Calculated properties

Formula, Space group, Theory, Magnetic moment [Bohr magnetons per atom]
VCrO₂F₂, C2/c, PBE+U, 0.83